DFT results

Formula, Space group, Theory, Result, measured
cubic Co22InC6, F-43m, PBE, lattice constant a 10.38 Å, -
monoclinic FePt3B4, Cm, r2SCAN, density of states within about 0.2 eV of the Fermi level 0.310 states/eV per atom; spin polarisation near the Fermi level -14.99 %; largest spin moment on one atom 1.282 μB, -
alpha-Si3N4, P31c, LDA, electron effective mass 0.69 electron masses, "Si3N4 (amorphous): electron mass 0.5 m_e (film, approximate value)"
hexagonal CaS, P6_3/mmc, GW (G0W0@PBE), calculated band gap 4.41 eV, CaS (Fm-3m): band gap 4.4 eV (indirect)